compound; symmetry; case; method; remark; result
MoNdO₄; C2/c, no. 15; -; Boltzmann equation in r2SCAN; -; "share of the lattice thermal conductivity that is tunnelling between modes at 300 K by the Boltzmann equation in r2SCAN 9.73 %; mean width of the phonons, as a share of their frequency, at 300 K by the Boltzmann equation in r2SCAN 3.14 %"
InZn₃AgS₅; P1, no. 1; -; AMSET without the carriers' screening of phonons (r2SCAN's bands fitted to HSE06's, with spin-orbit coupling); -; "share of polar phonons in the pure crystal's scattering of electrons at 900 K 95 %; ratio of the best axis's peak power factor with electrons at 900 K by AMSET to the worst axis's at that doping 1.2; peak power factor with electrons at 900 K by AMSET along the best axis 4.8 μW/(cm K²); conductivity with 10¹⁹ electrons per cm³ at 900 K by AMSET 61 S/cm; mobility with 10¹⁹ electrons per cm³ at 900 K by AMSET 38 cm²/(V s)"
Cu2InBSe4; I-4; -; r2SCANh; without LO-TO splitting; highest zone-center phonon 538 cm-1
NaCl-type cerium monosulfide; -; -; r²SCAN; -; magnetic moment 0.00 μB/atom
erbium vanadate; I4₁/amd, no. 141; temperature: 300; r2SCAN+U; -; lattice thermal conductivity along c at 300 K by the Boltzmann equation in r2SCAN+U 8.84 W/(m K)
Mg5Pd6Ag4Si16; F-43m; -; r²SCAN; -; formation energy -0.17 eV/atom
Ag2BeSiSe4; I-4; temperature: 300; Boltzmann equation in PBEsol; -; "mean lattice thermal conductivity at 300 K by the Boltzmann equation in PBEsol 0.87 W/(m K); lattice thermal conductivity in its worst direction at 300 K by the Boltzmann equation in PBEsol 0.72 W/(m K); ratio of the best direction's lattice thermal conductivity to the worst's at 300 K by the Boltzmann equation in PBEsol 1.31; mean width of the phonons, as a share of their frequency, at 300 K by the Boltzmann equation in PBEsol 4.26 %; share of the lattice thermal conductivity that is tunnelling between modes at 300 K by the Boltzmann equation in PBEsol 15.42 %"
IrSrP; P2₁3, no. 198; -; r²SCAN; -; volume 21.2 Å³/atom